DFT results

compound, symmetry, system, functional, remark, energy of substitution [eV]
ordered In₀.₇₅Ga₀.₂₅As, No. 38, "point defect Al_Ga, 1-in-4 replacement", DFT (LDA), doubtful: it includes the strain energy of another functional's geometry, -0.36